Q: What does DFT (r2SCAN) give for SrBaZr2O6 (space group P4/mmm)?
A: The total-energy difference E − E(ordered Amm2) is 2.020 meV per atom.

Task: estimate the SevenNet-l3i5 (machine-learned potential) result for Pb2ZrSnO6 (space group R3m).
Answer: volume 14.8 Å³ per atom

Task: estimate the DFT-PBE result for Co8Ge5Si3 (space group R3) ([0001]–[1-100] shear strain: +6.75%).
Answer: density of states N(E) averaged over approximately E_F ± 0.4 eV 0.471 states/eV per atom, strain energy per atom 14.19 meV per atom and stress in shear 5.585 GPa

Q: What does CHGNet 0.3.0 (machine-learned potential) give for BaCdVO4 (space group I4mm)?
A: The lowest zone-center optical phonon frequency (negative if imaginary) is -129.0 cm-1.